First-principles data

PBEsol on HSE06 geometries predicts that the gold interstitial (Au_i) in α-quartz SiO2 (charge +2, spin 1/2, about C2 symmetry, nucleus: O with 2 Si at 1.57 to 1.64 Å, 4.17 Å from the atom with the most spin, mean of 2 alike) has a ¹⁷O isotropic hyperfine coupling constant of -0.36 MHz, an A_dip(¹⁷O) (A∥ = A_iso + 2A_dip) of -2.07 MHz, a ¹⁷O quadrupolar coupling constant C_Q of -5.00 MHz and a spin density integrated over the atom's Voronoi cell of 0.012 electrons.